Simulation summary

r2SCAN+rVV10 gives the reaction Si-N + H2 → Si-H + H-N of one molecule with one Si-N bond in amorphous phase of Si4O5N2 (at one 1.74 Å bond picked as typical, with the attacked Si bonded to 2 O and 2 N, and the leaving N to 3 Si at angles of 115° and 126° to the bond, before the molecule comes) (remark: a learned potential made the glass) a QTAIM charge of the attacked Si center of 3.20 e and a q_Bader(leaving N) of -2.33 e.
HSE06 on HSE06+D3(BJ) geometries predicts that a Se atom (bonded to 3 W at 2.51 to 2.52 Å; 3.1 Å from the defect's centre; 1.6 Å into the monolayer WSe2 from the interface) at an O dangling bond (backed by two Hf) with F in place of the O (charge 0; 1.4 Å into the amorphous HfO2 from the interface) in a stack of a-HfO2 on monolayer WSe2 (remark: one small model of the interface) has an IAO partial charge on Se in the ground state of -0.12 e.
HSE06 ΔSCF on r2SCAN+rVV10 geometries gives a Cl atom (bonded to B; one of 3 alike) of intact adsorbed BCl3 on amorphous Si2N2O with surface densities of 1.7 NH2, 3.4 OH and 3.4 NH per nm² (coverage 0.85 × 10¹⁴ cm⁻²) (remark: its lab check passed, but had no case like this; one small patch, and a learned potential made the glass; the surface is metastable, as it has a lower form; a bond of the surface opens) a Cl 2p3/2 core ionization energy (relative to the vacuum level of the surface with no adsorbate, calibrated using one experimental peak) of 203.30 eV.
LDA on PBEsol geometries predicts that Ti randomly substituted for Zr in ZrN [#225] (12.0 defects per 100 lattice sites, i.e. 24% of the Zr sublattice) has a density of states at the Fermi level of 0.37 states/(eV atom).